Calculated properties

Within r2SCAN meta-GGA, an N vacancy with added H near the interface of Si3N4 on the polar faces of GaN (5.1 Å into the amorphous Si3N4 from interface 1, the Ga face, (0001), of GaN against Si3N4) (remark: one site in one model; includes a wider rearrangement of the stack; its rebonding leaves an atom further out short of a bond; the passivant doesn't stay bonded at the defect; its depth differs with its charge; not checked against measurements) is found to have a binding energy with respect to free atomic hydrogen (positive if favorable) for a Fermi level at the GaN valence band edge of 3.99 eV.

Sn on Ga's site with added H near the interface of amorphous SiO2 on β-Ga2O3(-201) (2.6 Å into the β-Ga2O3 from interface 1) was studied in HSE06 hybrid DFT (remark: one site in one model; includes a wider rearrangement of the stack; not checked against measurements), where its binding energy (positive if bound) relative to a free H atom (Fermi level at the CBM of β-Ga2O3) equals 1.93 eV.

an N dangling bond (backed by two Si) with added H near the interface of Si3N4 on the polar faces of Al0.25Ga0.75N (5.3 Å into the amorphous Si3N4 from interface 1, the metal face, (0001), of Al0.25Ga0.75N against Si3N4) was studied in HISS (remark: one site in one model; a lower structure may be missing; a form with H as a separate proton is probably lower; not checked against measurements), where its binding energy of H relative to a free H atom (positive if bound), charge state 0 before and after binding equals 4.49 eV and its binding energy with respect to free atomic hydrogen (positive if favorable) for a Fermi level at the Al0.25Ga0.75N valence band edge equals 2.12 eV.

Within r2SCAN meta-GGA, N on Si's site with added H near the interface of pseudomorphic Si0.75Ge0.25 on Si(001) (7.9 Å into the Si0.75Ge0.25 from interface 1) (remark: one site in one model; not checked against measurements) is found to have a binding energy of H relative to a free H atom (positive if bound), charge state +1 before and after binding of 2.25 eV and a binding energy of H relative to a free H atom (positive if bound), charge state -1 before and after binding of 2.11 eV.